Task: estimate the r2SCAN result for the cesium bismuth selenide CsBi₃Se₅ (Pnma).
Answer: cohesive energy 2.92 eV per atom